Simulation summary

We ran DFT-PBE on In-site W in rhombohedral InAlO3 (No. 155) (on 1 of 8 sublattice sites) and found that its net spin moment of the cell is 2.926 μB and its largest spin moment on one atom is 2.028 μB.

We ran RPBE on N-site C (next to 1 P) in orthorhombic TiPN3 (No. 38) (on 1 of 18 sublattice sites) and found that its net spin moment of the cell is 1 μB and its largest spin moment on one atom is 0.517 μB.

When Sn-site Al in rhombohedral Ge3Sn3N8 (No. 166) (on 1 of 6 sublattice sites) is calculated with mBJ, the net spin moment of the cell is 1 μB and the largest spin moment on one atom is 0.147 μB.

When a neutral missing Br atom in hexagonal KSn2AsBr2 (No. 187) (24-site supercell) is calculated with hybrid DFT (HSE06) (remark: doubtful), the net spin moment of the cell is 0.500 μB and the largest spin moment on one atom is 0.067 μB.